Calculated properties

| crystal | case | method | remark | ⟨σ_ion v⟩ for Maxwellian electrons at kT_e = 2 eV [m³/s] | ⟨σ_ion v⟩ for Maxwellian electrons at kT_e = 3 eV [m³/s] | ⟨σ_ion v⟩ for Maxwellian electrons at kT_e = 5 eV [m³/s] | ⟨σ_ion v⟩ for Maxwellian electrons at kT_e = 10 eV [m³/s] |
|---|---|---|---|---|---|---|---|
| gaseous BF3(py) | name: trifluoro(pyridine)boron | binary-encounter-Bethe (BEB) theory on G0W0 levels//ωB97X-D3(BJ) | not checked against measurements | 1.5e-16 | 1.6e-15 | 1.4e-14 | 9e-14 |
| gaseous Si(GeH3)Cl3 | name: trichloro(germyl)silane | binary-encounter-Bethe (BEB) theory on G0W0 levels//ωB97X-D3(BJ) | not checked against measurements | 3.1e-16 | 3.1e-15 | 2.3e-14 | 1.3e-13 |
| gaseous GaMe2(OCH2CF3) | name: dimethyl(2,2,2-trifluoroethoxo)gallium | binary-encounter-Bethe (BEB) theory on G0W0 levels//ωB97X-D3(BJ) | not checked against measurements | 2.2e-16 | 2.2e-15 | 1.7e-14 | 1e-13 |
| gaseous NbBr3 | name: niobium tribromide | binary-encounter-Bethe (BEB) theory on G0W0 levels//ωB97X-D3(BJ) | not checked against measurements | 7.2e-16 | 5.5e-15 | 3.2e-14 | 1.5e-13 |